Simulation summary

At the GGA-PBEsol level, InBiTe2 (R3m) shows a shear modulus (Hill average) of 15.40 GPa, a Young's modulus (Hill average) of 39.70 GPa, an elastic constant C11 of 45.40 GPa, an elastic constant C12 of 19.49 GPa, an elastic constant C13 of 24.00 GPa and an elastic constant C33 of 60.07 GPa.
At the r2SCAN+SOC level, a (0 1 0)-oriented surface of ScHfAu4 (C2/m) (8.8 Å thick layer) shows a density of states within about 0.2 eV of the Fermi level of 0.453 states/eV per atom.
According to HSE06 hybrid DFT, a (101)-oriented film of Fe2Co4CGe2 (t_film ≈ 12 Å, surface ∥ parent {111}_cubic, outermost Co → Pt) (remark: doubtful) has a work function of 5.3 eV.
According to HSE06 hybrid DFT, a (1 0 0)-oriented surface of SrZn2Sn2 (P21/m) (18.7 Å thick layer) has a work function of 3.6 eV.
At the PBEsol+DMFT level, MoRu2Ni2 (I4mm) shows a largest lasting moment of a d shell in the paramagnet of 0.243 μB and a largest instantaneous moment of a d shell of 1.762 μB.
According to vdW-DF2, the (10-10) surface of Sc3Cu4Si2 (P-62m) (11.0 Å film) has a density of states within about 0.2 eV of the Fermi level of 0.600 states/eV per atom.
According to HSE06 hybrid DFT, substitutional Re on the Mo site in TaVMoRu (P4mm) (1 out of 8) has a substitution energy of -0.6 eV.
At the r2SCAN meta-GGA level, Sc4GeS3 (I4/mmm) shows a density of states within about 0.2 eV of the Fermi level of 0.370 states/eV per atom.
At the r2SCAN meta-GGA level, Au4Cu4Sn (I4/m) shows a density of states within about 0.2 eV of the Fermi level of 0.290 states/eV per atom.
According to vdW-DF2, substitutional Ir on the Sr site in cubic perovskite SrSiO3 (1 out of 8) has a net spin moment of the cell of 3 μB and a largest spin moment on one atom of 2.298 μB.
At the WC level, substitutional Bi on the Ge site (site 4 of 5) in SnGe5 (P63mc) (1 out of 40) (remark: doubtful) shows a net spin moment of the cell of 0.001 μB and a largest spin moment on one atom of 0.000 μB.
At the r2SCAN meta-GGA level, substitutional Zn on the Pd site in SrPd4In6 (I-42m) (1 out of 12) shows a substitution energy of 0.9 eV.